First-principles data

Q: What does HSE06 with spin-orbit coupling give for monoclinic Ag2SiS3 (#14)?
A: The computed band gap is 2.51 eV.

Q: What does DD-r2SCANH with spin-orbit coupling give for tetragonal AgMg2InTe4 (#121)?
A: The computed band gap is 2.20 eV.

Q: What does DFT (r2SCAN) give for orthorhombic ThCoGe (#62)?
A: The computed band gap is 0.00 eV.

Task: estimate the hybrid DFT (HSE06) result for monazite-type LaAsO4.
Answer: computed band gap 6.41 eV

Q: What does hybrid DFT (HSE06) give for triclinic Sr3Al3N5 (#2)?
A: The computed band gap is 3.39 eV.

Q: What does DD-r2SCANH with spin-orbit coupling give for rhombohedral perovskite BiAlO3?
A: The computed band gap is 4.27 eV.

Task: estimate the DFT (r2SCAN) result for monoclinic Zr4Ga2S (#12).
Answer: computed band gap 0.00 eV

Task: estimate the G0W0 with spin-orbit coupling result for tetragonal Al2SiTe (#122).
Answer: computed band gap 1.73 eV